Computed values

rhombohedral CoSbS₂ in R3̄m
functional: r2SCAN meta-GGA
enthalpy of formation: -0.34 eV per atom